Q: What does DFT-LDA give for GaGe (No. 216) (lattice parameters set to SnGe values)?
A: The density of electronic states g(E) within roughly 0.2 eV on either side of the Fermi level is 0.698 states/eV per atom, the average band velocity magnitude at EF is 6.392 10⁵ m/s, the Voigt–Reuss–Hill shear modulus is 8.85 GPa, the Hill-averaged Young's modulus is 23.10 GPa, the stiffness matrix element C11 is 25.99 GPa and the stiffness matrix element C12 is 16.55 GPa.

Q: What does r²SCAN give for TiNbC2 (P4/mmm)?
A: The density of electronic states g(E) within roughly 0.2 eV on either side of the Fermi level is 0.310 states/eV per atom, the average band velocity magnitude at EF is 6.662 10⁵ m/s, the Voigt–Reuss–Hill shear modulus is 216.1 GPa, the Hill-averaged Young's modulus is 519.4 GPa, the stiffness matrix element C11 is 570.5 GPa and the stiffness matrix element C12 is 174.6 GPa.

Task: estimate the rVV10 result for SiTeBr2 (No. 12) (remark: doubtful).
Answer: density of electronic states g(E) within roughly 0.2 eV on either side of the Fermi level 0.296 states/eV per atom

Q: What does DFT-LDA give for W3Ag (No. 10)?
A: The density of electronic states g(E) within roughly 0.2 eV on either side of the Fermi level is 0.659 states/eV per atom.

Task: estimate the revTPSS result for Fe2Si (diiron silicide) (No. 194) (at 6 GPa).
Answer: density of electronic states g(E) within roughly 0.2 eV on either side of the Fermi level 0.826 states/eV per atom, degree of spin polarisation around EF -44.61 % and maximum atom-resolved spin moment 2.081 μ_B

Q: What does vdW-DF-cx give for TiFe3O6 (No. 146)?
A: The density of electronic states g(E) within roughly 0.2 eV on either side of the Fermi level is 0.614 states/eV per atom, the degree of spin polarisation around EF is -61.44 % and the maximum atom-resolved spin moment is 3.553 μ_B.

Q: What does GGA-PBE give for Zr2Ti2VN5 (R-3m) (+0.8% biaxial strain in the (0001) plane)?
A: The density of electronic states g(E) within roughly 0.2 eV on either side of the Fermi level is 0.509 states/eV per atom, the strain energy per atom is 2.134 meV per atom and the ⟨σ∥⟩ (tension positive) is 3.560 GPa.

Task: estimate the PW91 result for HfMoCN (No. 156).
Answer: density of electronic states g(E) within roughly 0.2 eV on either side of the Fermi level 0.358 states/eV per atom and average band velocity magnitude at EF 3.541 10⁵ m/s

Task: estimate the r2SCAN+rVV10 result for Pb2ZrNbO6 (No. 99) (ε_biax = +1.2% in the (001) plane).
Answer: density of electronic states g(E) within roughly 0.2 eV on either side of the Fermi level 0.261 states/eV per atom

Q: What does PBE+D3(BJ) give for Ag2Ga2SSe3 (No. 156) (lattice parameters set to In2Ga2SSe3 values)?
A: The density of electronic states g(E) within roughly 0.2 eV on either side of the Fermi level is 0.732 states/eV per atom.

Q: What does GGA-PBEsol give for CrMn2Si (Fm-3m)?
A: The density of electronic states g(E) within roughly 0.2 eV on either side of the Fermi level is 0.856 states/eV per atom and the average band velocity magnitude at EF is 2.295 10⁵ m/s.

Q: What does GGA-PBEsol give for Ni2GeSi (No. 4) (biaxially strained by -2.4% in the (001) plane, cell otherwise fixed)?
A: The density of electronic states g(E) within roughly 0.2 eV on either side of the Fermi level is 0.344 states/eV per atom, the strain energy per atom is 17.38 meV per atom and the ⟨σ∥⟩ (tension positive) is -10.25 GPa.